First-principles data

- Si [Fd-3m], cleavage through a sheet of Zn on Si sites in the (111) plane, 1.95 Zn per nm² or 1 per 4 primitive cells of the plane, neutral cell, cut between atomic planes 2.36 Å apart: PBEsol on rescaled r²SCAN geometries (remark: not checked against measurements; may depend on the slab's thickness; less certain, as the guest may lift the face's reconstruction) segregation energy per Zn atom from the bulk to the relaxed fracture surface (negative for an embrittler) -1.54 eV, relative change in relaxed cleavage energy compared with the pristine crystal -17.0 %, ideal work of separation to form two relaxed surfaces 2.35 J/m²